Calculated properties

Crystal; Space group; System; Method; WF [eV]
Ca4Zn3In; I4/mmm; (100) surface, 10.4 Å film; r2SCAN meta-GGA; 3.17